Calculated properties

With r2SCAN+U, we obtain for ZnFeSiO4·H2O in Cc, #9 a hole effective mass along [001] of 7.2 m0.
Calculations on lanthanum oxynitrate in Pcca, #54 with r2SCAN+rVV10 yield a hole effective mass along the a axis of 2.3 m0, an effective mass of holes in the b direction of 2.4 m0 and a hole effective mass along [001] of 14 m0.